Calculated properties

crystal & symmetry & functional & average net Bader charge per Cu atom [e] & average net Bader charge per H atom [e] & average net Bader charge per P atom [e] & average net Bader charge per O atom [e] \\
\hline
Cu(H2PO2)2 & P21/c & r²SCAN+rVV10 & 1.31 & -0.56 & 3.42 & -1.47 \\